DFT results

Compound, Space group, System, Method, Remark, Result
Mo2C, Pbcn, "O(i) defect, other low-energy O position, 6 Mo + 2 C coordination, distance to nearest ideal Mo site 2.04 Å", DFT (r2SCAN), -, Bader charge on O -1.24 e; Bader atomic volume of oxygen 8.3 Å³
α-cristobalite SiO2(101) with 4.9 Q³ silanols/nm², -, "surface O atom (bonded to Si, and to Ge of the adsorbate; 0.1 Å above the adsorbate-free surface's top heavy atom) beside the adsorbed product of the step O-Ge(OMe)3* + Sb(SiMe3)3 → O-Ge(OMe)2(Sb(SiMe3)2)* + SiMe3(OMe) (earlier: Ge(OMe)4 binds at O-H and loses OMe as MeOH), adsorbate coverage of 0.61 per nm²", r2SCAN on r2SCAN+rVV10 geometries, the product may have lower forms, Bader atomic charge q(O) in the electronic ground state -1.46 e